crystal & symmetry & functional & remark & photon energy at which the direct absorption coefficient reaches 1 μm⁻¹ [eV] & calculated onset energy in excess of the band gap E$_{g}$ [eV] & photon energy at which the direct absorption coefficient reaches 10 μm⁻¹ [eV] & direct-transition absorption coefficient α(589 nm) [per μm] & photovoltaic efficiency limit of a 0.5 μm film from direct optical transitions [%] \\
\hline
Cs$_{2}$PoO$_{3}$ & P321 & r2SCAN+rVV10 shifted to the HSE06 gap & - & 4.64 & 0.22 & 4.74 & 0.00 & 0.0 \\
La$_{2}$B$_{4}$O$_{9}$ & P-1 & r2SCAN shifted to the HSE06 gap & - & 6.98 & 0.09 & 7.35 & 0.00 & 0.0 \\
LiBaTmCl6 & P-31c & r2SCAN+rVV10 shifted to the HSE06 gap & 4f levels left out & 7.02 & 0.10 & 7.20 & 0.00 & 0.0 \\
Ba$_{2}$CuO$_{2}$F & R-3m & r2SCAN shifted to the HSE06 gap & - & 3.91 & 0.06 & 4.14 & 0.00 & 0.1 \\
Cs$_{2}$PbHgO$_{4}$ & C2 & r2SCAN shifted to the HSE06 gap & - & 2.77 & 0.15 & 3.36 & 0.00 & 6.9 \\
BaCu$_{2}$(PO$_{4}$)$_{2}$ & P-1 & r2SCAN shifted to the HSE06 gap & - & 3.99 & 0.04 & 4.28 & 0.00 & 0.0 \\
Gd3ONS2 & C2/m & r2SCAN shifted to the HSE06 gap & - & 3.45 & 0.42 & 3.79 & 0.00 & 1.9 \\
K2Li2US4 & C2/m & r2SCAN shifted to the HSE06 gap & - & 2.98 & 0.31 & 3.45 & 0.00 & 4.5 \\
KNpGeO5 & C2/c & r2SCAN shifted to the HSE06 gap & - & 3.34 & 0.04 & 5.04 & 0.00 & 1.8 \\
Na$_{5}$Er$_{4}$Si$_{4}$O$_{16}$F & I-4 & r2SCAN shifted to the HSE06 gap & 4f levels left out & 7.07 & 0.34 & 7.88 & 0.00 & 0.0 \\
K$_{2}$Cu$_{2}$TiS$_{4}$ & P4$_{2}$/mcm & r2SCAN shifted to the HSE06 gap & - & 2.98 & 0.36 & 3.19 & 0.00 & 4.4 \\
RbCaGeBr$_{5}$ & C2/c & r2SCAN+rVV10 shifted to the HSE06 gap & - & 4.11 & 0.07 & 4.26 & 0.00 & 0.0 \\
SrMnF6 & R-3 & r2SCAN+U shifted to the HSE06 gap & - & 5.71 & 0.13 & 6.43 & 0.00 & 0.0 \\
Ni(NO$_{3}$)$_{2}$·4H$_{2}$O & P-1 & r2SCAN+U+rVV10 shifted to the HSE06 gap & - & 5.64 & 0.46 & 6.31 & 0.00 & 0.0 \\
Cs$_{6}$H$_{4}$S & Cmcm & r2SCAN+rVV10 shifted to the HSE06 gap & - & 3.40 & 0.04 & 3.77 & 0.00 & 1.7 \\
Ni3(PO4)2 & P-1 & r2SCAN+U shifted to the HSE06 gap & - & 4.15 & 0.07 & 5.25 & 0.00 & 0.0 \\